Simulation summary

Task: estimate the PBE result for In2PAs (space group #115).
Answer: cell parameter a 4.292 angstrom and unit-cell edge length c 6.081 angstrom

Task: estimate the PET-OMat-S (machine-learned potential) result for a neutral H_i center in rutile (TiO2) (supercell size: 24 atoms, chemical potential limit: Ti-rich).
Answer: ΔE_f 0.02 eV

Task: estimate the TPSS result for SnGeSi4O12 (space group C2) (remark: doubtful: it includes the strain energy of another functional's geometry).
Answer: formation energy per atom -2.40 eV/atom

Task: estimate the PBE result for a neutral V_O center (4-fold site) in hexagonal La2O3 (supercell size: 30 atoms, chemical potential limit: La-rich) (remark: doubtful: it includes the strain energy of another functional's geometry).
Answer: ΔE_f 0.81 eV

Task: estimate the PBEsol result for a neutral Se vacancy in a sheet of Ga2SeS (32-atom cell).
Answer: ionization energy 5.65 eV

Task: estimate the PET-MAD-S 1.6 (machine-learned potential) result for HfNbAl6 (space group #12).
Answer: shear modulus (VRH average) 98.04 GPa and Young's modulus (Voigt–Reuss–Hill average) 229.4 GPa

Q: What does PBE give for a (100) slab of HfTiO4 (space group #113) (d_slab = 4.8 Å)?
A: The surface energy per unit area is 0.81 J/m².

Q: What does r²SCAN+rVV10 give for a Pb_Sc center in Sc2Ti2O7 (space group #12) (25% Pb doping)?
A: The M_tot per cell is 1 μ_B and the maximum atom-resolved spin moment is 0.231 μ_B.